Computed values

YTaAg3Ga3 (P-4m2)
functional: r2SCAN meta-GGA
ΔH_f: -0.09 eV/atom